Simulation summary

1. trigonal As₅P₃ (#156): r2SCAN density of states within about 0.4 eV of the Fermi energy 0.124 states/eV per atom
2. Sr2InSi (C2): SG4 density of states within about 0.4 eV of the Fermi energy 0.457 states/eV per atom